First-principles data

Crystal; Space group; Case; Functional; Remark; Result
Si; Fd-3m; ordered alloy with Mg substituting for 1 of 16 Si atoms, charge-neutral Si15Mg cell with F-43m symmetry, under [111] uniaxial tensile stress, remaining stresses zero; DFT-r2SCAN; -; "volume change at 1% tensile strain 0.4 %; volume change at 2.5% tensile strain 0.9 %; volume change at 5% tensile strain 1.9 %; volume change at 7.5% tensile strain 3.2 %; volume change at 10% tensile strain 4.8 %; volume change at 12.5% tensile strain 6.5 %"
Cu; Fm-3m; uniaxial tension along [100] superimposed on a constant hydrostatic pressure of 4 GPa, other stress components relaxed, stress and strain relative to the hydrostatic state; DFT-r2SCAN; past the first instability in r2SCAN; "volume change at 10% tensile strain 2.8 %; volume change at 12.5% tensile strain 3.9 %; volume change at 15% tensile strain 5.2 %; volume change at 17.5% tensile strain 6.6 %; volume change at 20% tensile strain 8.0 %; volume change at 22.5% tensile strain 9.5 %"
MoSi2; I4/mmm; C11b structure, uniaxial tension along [001], all other stress components relaxed; DFT-r2SCAN; past the first instability in r2SCAN; "volume change at 10% tensile strain 6.6 %; volume change at 12.5% tensile strain 8.2 %; volume change at 15% tensile strain 9.9 %; volume change at 17.5% tensile strain 11.7 %; volume change at 20% tensile strain 13.5 %; volume change at 22.5% tensile strain 15.4 %"
Ge; Fd-3m; in shear on (110) along [1-10], other stresses relaxed; DFT-r2SCAN; -; "shear-induced dilatation at 21% shear strain -0.6 %; shear-induced dilatation at 24.5% shear strain -1.0 %; shear-induced dilatation at 28% shear strain -1.4 %; shear-induced dilatation at 31.5% shear strain -2.0 %; shear-induced dilatation at 35% shear strain -2.8 %; shear-induced dilatation at 38.5% shear strain -3.7 %"
CoSi2; Fm-3m; fluorite structure, [100] tension superimposed on a constant hydrostatic tension of 2 GPa, other stress components relaxed, stress and strain relative to the hydrostatic state; DFT-r2SCAN; "run without spin, though a magnetic state lies lower at the highest stress; past the first instability in r2SCAN"; "volume change at 60% tensile strain 30.0 %; volume change at 62.5% tensile strain 31.7 %; volume change at 65% tensile strain 33.4 %"
C; Fd-3m; compressive loading in the [110] direction, uniaxial stress state; DFT-r2SCAN; -; "relative volume change at 22.8% compressive strain -19.2 %; relative volume change at 24% compressive strain -19.0 %; relative volume change at 24.5% compressive strain -19.0 %; relative volume change at 25% compressive strain -18.1 %; relative volume change at 26% compressive strain -12.8 %"
LiTaO3; R3c; structure type LiNbO3, equal biaxial tensile strain parallel to (10-10), stress-free along the normal; DFT-r2SCAN; past the first instability in r2SCAN; "change in volume when biaxially strained by 6% 9.7 %; change in volume when biaxially strained by 8% 13.3 %; change in volume when biaxially strained by 9% 15.0 %; change in volume when biaxially strained by 10% 16.8 %"
AlN; P63mc; hexagonal wurtzite, shear plane (10-11), shear direction [-12-10], cell otherwise free to deform; DFT-r2SCAN; -; "shear-induced dilatation at 21% shear strain -1.6 %; shear-induced dilatation at 24.5% shear strain -2.5 %; shear-induced dilatation at 26.2% shear strain -3.1 %; shear-induced dilatation at 28% shear strain -4.1 %"